Simulation summary

C₁₈H₁₂N₆NiS₄ [P1̄] / r2SCAN+rVV10 / hole effective mass at 21° from [101̄] 19 m_e / hole effective mass at 20° from [111] 26 m_e / hole effective mass at 14° from [11̄1] 43 m_e
MoTlNaCl₆ [P3̄1c] / r2SCAN+U+rVV10 / effective mass of holes in the a–b plane 2.2 m_e / hole mass parallel to the c-axis 1.5 m_e
MoTaMg₂O₆ [R3] / r2SCAN+U / effective mass of holes in the a–b plane 12 m_e / hole mass parallel to the c-axis 28 m_e
NaPt2Se3 [P63mc] / r²SCAN / effective mass of holes in the a–b plane 1.9 m_e / hole mass parallel to the c-axis 8.8 m_e